r²SCAN on HSE06 geometries predicts that a defect pair of carbon-site sulfur and a vacant silicon site (S_C–Va_Si) in 4H-carborundum (4H polytype, charge 0, spin 1, on the hexagonal site of C and the hexagonal site of Si, about Cs symmetry, nucleus: C with 3 Si at 1.82 Å, 3.33 Å from the atom with the most spin) (remark: in a test radical the isotropic part was over 25% off the all-electron value) has a carbon-13 contact hyperfine coupling of 63.8 MHz and an anisotropic ¹³C HFC A_aniso (A∥ = A_iso + 2A_aniso) of 20.0 MHz.